Calculated properties

compound & case & method & remark & result \\
\hline
Si(111), with one H on each top Si atom & reaction Si-H* + SiCl4 → Si-SiCl3* + HCl (ligand exchange on a hydrogen-ended surface), 1.15 nm² cell & HSE06-D3(BJ)//r²SCAN+rVV10 & not checked against measurements & activation barrier (from the adsorbed state) 2.64 eV; transition-state energy (relative to the separated reactants) 2.23 eV; reverse barrier (from the adsorbed products) 2.22 eV; overall barrier (largest rise from any state to a later one, desorption included) 2.64 eV \\
dried amorphous SiO2, with strained, exposed Si and 1.4 free OH per nm² & reaction PH2(tBu) → PH2* + tBu* (opening one of the surface's Si-O bonds; PH2(tBu) = (tert-butyl)phosphine), 1.45 nm² cell & HSE06-D3(BJ)//r²SCAN+rVV10 & r2SCAN+rVV10 missed its lab check on barriers; one patch of a glass that a learned potential made; the slab has a lower form & activation barrier (from the adsorbed state) 1.90 eV; transition-state energy (relative to the separated reactants) 0.52 eV \\